Computed values

ordered W₀.₅Mo₀.₅Se₂ (Pmmn), -4.5% axial strain in the [001] direction | PBE+D3(BJ) | energy relative to the unstrained cell: 25.26 meV/atom | uniaxial stress, positive in tension: -9.343 GPa